Compound  Symmetry  Functional  Formation energy [eV per atom]
Hf4CuC3  P6_3/mmc  r2SCAN  -0.8
Nb2V4Ge3C3  C2/c  r2SCAN  -0.5
NaEuP4O12  P2_1/c  r2SCAN  -2.5
RaSr3F8  Pm-3m  r2SCAN  -4.2
MgPd5Al  P4/mmm  r2SCAN  -0.5
Mn2CoGe  P4/mmm  r2SCAN  -0.2
Ca14LaMg  P4/mmm  r2SCAN  0.0
SrCoPH  P4/nmm  r2SCAN  -0.8